First-principles data

r²SCAN on HSE06 geometries predicts that Cr on In's site in bixbyite In2O3 in Ia-3 (charge +2, spin 1/2, on the In site with 6 O at a mean 2.19 Å, about C2 symmetry, nucleus: In with 6 O at 2.10 to 2.47 Å, 3.46 Å from the atom with the most spin, mean of 2 alike) has an indium-115 quadrupole coupling constant eQV_zz/h of -102 MHz and a ∫(ρ↑ − ρ↓) dV over the atom's Voronoi cell of 0.002 electrons.